First-principles data

In2Ga3BSb6 in Pmm2 | PET-OMat-S (machine-learned potential) | formation energy from the elements 0.0 eV per atom
hexagonal In2AlN3 in P6_3mc | MACE-MPA-0 (machine-learned potential) | formation energy from the elements -0.4 eV per atom
tetragonal In4PAs3 in I-42m | PET-OMAD-S (machine-learned potential) | formation energy from the elements -0.2 eV per atom
monoclinic WMoO6 in P2_1 | r²SCAN | formation energy from the elements -2.2 eV per atom